Computed values

HCOOH adsorbate on the clean (100) surface of copper, coverage 0.99 per nm², intact by vdW-DF2 → d_min(O_ads-Cu_surf) 2.30 angstrom